| crystal | system | functional | remark | result |
|---|---|---|---|---|
| amorphous In-Ga-Zn oxide (In:Ga:Zn = 2:3:1) | O atom (bonded to 2 In, 1 Ga and 1 Zn; 2.96 Å from the defect) at interstitial H (charge +1; as a hydroxyl; nearest metals In at 2.5 Å, In at 2.6 Å, In at 2.8 Å, In at 2.9 Å and Ga at 3.1 Å) | LAK on r2SCAN geometries | such values missed their lab check; a learned potential made the glass | ¹⁷O C_Q -1.18 MHz |
| amorphous oxide of In and Zn in the atomic ratio 2:1 | O atom (bonded to 3 In and 1 Zn; to 4 In without the defect; 2.92 Å from the defect) at an O vacancy holding two H (charge 0; as two H on metals; the missing O was bonded to 4 In; nearest metals In at 1.9 Å, In at 2.1 Å, In at 2.4 Å, In at 2.6 Å and In at 3.4 Å) | LAK on r2SCAN geometries | such values missed their lab check; a learned potential made the glass | ¹⁷O C_Q -2.28 MHz |
| a-In–Ga–Zn–O with cation ratio In:Ga:Zn = 3:2:1 | O atom (bonded to 2 In and 1 Ga; 3.95 Å from the defect) at an O vacancy holding two H (charge +2; as one H on metal and a hydroxyl; the missing O was bonded to 2 In and 2 Ga; nearest metals Ga at 1.7 Å, In at 2.3 Å, In at 2.4 Å, Ga at 2.6 Å and In at 3.5 Å) | HSE06 on r2SCAN geometries | such values missed their lab check; a learned potential made the glass; the sign means little, as η is near 1 | ¹⁷O C_Q -5.84 MHz |
| amorphous oxide of In and Ga in the atomic ratio 1:1 | O atom (bonded to 2 In and 1 Ga at 1.90 to 2.05 Å), quenched structure 7, no defects | LAK on r2SCAN geometries | such values missed their lab check; a learned potential made the glass | ¹⁷O C_Q 1.80 MHz |
| amorphous Ga-Zn oxide (Ga:Zn = 5:1) | O atom (bonded to 2 Ga and 1 Zn; 3.70 Å from the defect) at an O vacancy holding one H (charge +1; as H on metal; the missing O was bonded to 3 Ga; nearest metals Ga at 1.8 Å, Ga at 2.3 Å, Ga at 3.1 Å, Zn at 3.1 Å and Ga at 3.5 Å) | r²SCAN | such values missed their lab check; a learned potential made the glass | ¹⁷O C_Q 6.45 MHz; quadrupolar asymmetry 0.52 |
| amorphous Ga-Zn oxide (Ga:Zn = 1:1) | O atom (bonded to 1 Ga and 2 Zn; 3.15 Å from the defect) at an O vacancy (charge 0; the missing O was bonded to 2 Ga and 1 Zn; nearest metals Zn at 1.4 Å, Ga at 1.7 Å, Ga at 3.0 Å, Ga at 3.1 Å and Ga at 3.4 Å) | r²SCAN | such values missed their lab check; a learned potential made the glass; the sign means little, as η is near 1 | ¹⁷O C_Q -3.88 MHz; quadrupolar asymmetry 0.93 |
| a-In–Ga–Zn–O with cation ratio In:Ga:Zn = 1:1:2 | O atom (bonded to 3 In; to 2 In and 1 Zn without the defect; 3.77 Å from the defect) at an O vacancy (charge +2; the missing O was bonded to 1 Ga and 2 Zn; nearest metals Zn at 2.4 Å, Zn at 2.5 Å, Ga at 3.0 Å, Zn at 3.1 Å and Ga at 3.3 Å) | HSE06 on r2SCAN geometries | such values missed their lab check; a learned potential made the glass | ¹⁷O C_Q 4.70 MHz |
| amorphous In-Ga-Zn oxide (In:Ga:Zn = 1:3:6) | O atom (bonded to 2 Ga and 1 Zn at 1.84 to 2.01 Å), defect-free, quenched sample 8 | r2SCAN with semicore states | such values missed their lab check; a learned potential made the glass | ¹⁷O C_Q 5.16 MHz |
| a-In–Ga–Zn–O with cation ratio In:Ga:Zn = 2:1:2 | O atom (bonded to 2 In, 1 Ga and 1 Zn; 3.31 Å from the defect) at interstitial H (charge -1; as a hydroxyl; nearest metals Zn at 2.4 Å, Zn at 2.5 Å, In at 2.7 Å, In at 2.9 Å and In at 3.0 Å) | LAK on r2SCAN geometries | such values missed their lab check; a learned potential made the glass; it may ionize in a larger cell; metals trap two of the electrons, and in HSE06 such forms are almost never as stable as charge +1; includes a lasting rearrangement of the glass | ¹⁷O C_Q -3.45 MHz |
| amorphous oxide of In and Ga in the atomic ratio 1:2 | O atom (bonded to 2 In and 1 Ga; 3.50 Å from the defect) at an O vacancy holding two H (charge 0; as two H on metals; the missing O was bonded to 3 Ga; nearest metals Ga at 1.9 Å, Ga at 2.3 Å, Ga at 2.4 Å, Ga at 2.9 Å and Ga at 3.0 Å) | LAK on r2SCAN geometries | such values missed their lab check; a learned potential made the glass | ¹⁷O C_Q 3.43 MHz |
| a-In–Ga–Zn–O with cation ratio In:Ga:Zn = 2:1:1 | O atom (bonded to 1 In and 2 Ga; 2.61 Å from the defect) at an O vacancy (charge 0; the missing O was bonded to 1 In and 2 Ga; nearest metals In at 1.6 Å, Ga at 1.7 Å, Ga at 2.2 Å, Zn at 3.4 Å and Zn at 3.5 Å) | HSE06 on r2SCAN geometries | such values missed their lab check; a learned potential made the glass | ¹⁷O C_Q 5.18 MHz |
| amorphous In-Ga-Zn oxide (In:Ga:Zn = 1:1:4) | O atom (bonded to 2 In and 2 Zn at 1.96 to 2.19 Å), defect-free, quenched sample 5 | r2SCAN with semicore states | such values missed their lab check; a learned potential made the glass | ¹⁷O C_Q -1.79 MHz |
| non-crystalline Ga2O3 | O atom (bonded to 3 Ga; 3.44 Å from the defect) (the higher in coupling of 2 such) at an O vacancy (charge +2; the missing O was bonded to 3 Ga; nearest metals Ga at 2.1 Å, Ga at 2.2 Å, Ga at 3.0 Å, Ga at 3.1 Å and Ga at 3.3 Å) | HSE06 on r2SCAN geometries | such values missed their lab check; a learned potential made the glass | ¹⁷O C_Q 5.40 MHz |
| amorphous oxide of Ga and Zn in the atomic ratio 1:2 | O atom (bonded to 2 Ga and 1 Zn; 3.45 Å from the defect) at an O vacancy with one H 4.0 Å away (charge -1; as H on metal; the missing O was bonded to 1 Ga and 2 Zn; the metals nearest to the vacant site are Zn at 1.4 Å, Zn at 1.7 Å, Ga at 2.1 Å, Ga at 3.1 Å and Zn at 3.2 Å) | HSE06 on r2SCAN geometries | such values missed their lab check; a learned potential made the glass; metals trap two of the electrons, and in HSE06 such forms are almost never as stable as charge +1 | ¹⁷O C_Q 5.56 MHz |
| a-In–Ga–Zn–O with cation ratio In:Ga:Zn = 1:2:1 | O atom (bonded to 1 In, 1 Ga and 1 Zn; 3.09 Å from the defect) at an O vacancy (charge +2; the missing O was bonded to 2 In and 1 Ga; nearest metals Ga at 2.4 Å, In at 2.4 Å, In at 2.4 Å, Zn at 3.0 Å and In at 3.6 Å) | r²SCAN | such values missed their lab check; a learned potential made the glass | ¹⁷O C_Q 5.67 MHz; quadrupolar asymmetry 0.20 |
| amorphous oxide of In and Zn in the atomic ratio 1:5 | O atom (bonded to 2 In and 2 Zn; 2.83 Å from the defect) at interstitial H (charge -1; as H on metal; nearest metals Zn at 1.6 Å, Zn at 1.7 Å, Zn at 2.4 Å, Zn at 2.5 Å and In at 3.1 Å) | r²SCAN | such values missed their lab check; a learned potential made the glass; usually not the lowest form at this charge | ¹⁷O C_Q 3.04 MHz; quadrupolar asymmetry 0.16 |
| amorphous oxide of Ga and Zn in the atomic ratio 2:1 | O atom (bonded to 3 Ga at 1.85 to 2.10 Å), quenched structure 5, no defects | r2SCAN with semicore states | such values missed their lab check; a learned potential made the glass | ¹⁷O C_Q 5.37 MHz |
| amorphous oxide of In and Zn in the atomic ratio 1:2 | O atom (bonded to 1 In and 3 Zn; 2.88 Å from the defect) at an O vacancy holding one H (charge +1; as H on metal; the missing O was bonded to 1 In and 3 Zn; nearest metals Zn at 1.9 Å, Zn at 1.9 Å, In at 2.4 Å, Zn at 2.8 Å and In at 3.0 Å) | LAK on r2SCAN geometries | such values missed their lab check; a learned potential made the glass; includes a lasting rearrangement of the glass | ¹⁷O C_Q -0.68 MHz |
| amorphous oxide of In and Ga in the atomic ratio 2:1 | O atom (bonded to 3 In and 1 Ga; 2.39 Å from the defect) at an O vacancy (charge +2; the missing O was bonded to 2 In and 1 Ga; nearest metals Ga at 1.9 Å, In at 2.5 Å, In at 2.8 Å, In at 3.2 Å and In at 3.6 Å) | LAK on r2SCAN geometries | such values missed their lab check; a learned potential made the glass; includes a lasting rearrangement of the glass | ¹⁷O C_Q -3.20 MHz |
| amorphous oxide of Ga and Zn in the atomic ratio 1:5 | O atom (bonded to 1 Ga and 2 Zn; 2.64 Å from the defect) at interstitial H (charge -1; as a hydroxyl; nearest metals Zn at 2.3 Å, Zn at 2.5 Å, Zn at 2.8 Å, Zn at 3.0 Å and Zn at 3.4 Å) | LAK on r2SCAN geometries | such values missed their lab check; a learned potential made the glass; metals trap two of the electrons, and in HSE06 such forms are almost never as stable as charge +1; includes a lasting rearrangement of the glass | ¹⁷O C_Q 3.64 MHz |
| a-In–Ga–Zn–O with cation ratio In:Ga:Zn = 2:1:3 | O atom (of a hydroxyl; neighbours Ga at 1.98 Å (which has 4 O), Zn at 2.25 Å (5 O), In at 2.29 Å (6 O); H at 0.975 Å; 0.97 Å from the defect) at interstitial H (charge +1; as a hydroxyl; nearest metals Ga at 2.4 Å, Zn at 2.6 Å, Zn at 2.7 Å, In at 2.7 Å and Ga at 3.0 Å) | HSE06 on r2SCAN geometries | such values missed their lab check; a learned potential made the glass | ¹⁷O C_Q -6.18 MHz; quadrupolar asymmetry 0.74 |
| amorphous In-Zn oxide (In:Zn = 1:3) | O atom (bonded to 4 Zn; 3.89 Å from the defect) at an O vacancy holding two H (charge +2; as one H on metal and a hydroxyl; the missing O was bonded to 1 In and 3 Zn; nearest metals In at 1.9 Å, Zn at 2.2 Å, Zn at 2.2 Å, Zn at 2.3 Å and In at 3.3 Å) | HSE06 on r2SCAN geometries | such values missed their lab check; a learned potential made the glass | ¹⁷O C_Q 3.62 MHz |
| amorphous oxide of In and Ga in the atomic ratio 1:5 | O atom (bonded to 2 In and 2 Ga at 1.95 to 2.25 Å), quenched structure 4, no defects | r2SCAN with semicore states | such values missed their lab check; a learned potential made the glass | ¹⁷O C_Q 2.59 MHz |
| amorphous oxide of In and Ga in the atomic ratio 3:1 | O atom (bonded to 2 In and 1 Ga at 1.85 to 2.13 Å) (the lower in coupling of 2 such), quenched structure 6, no defects | r2SCAN with semicore states | such values missed their lab check; a learned potential made the glass | ¹⁷O C_Q 4.96 MHz |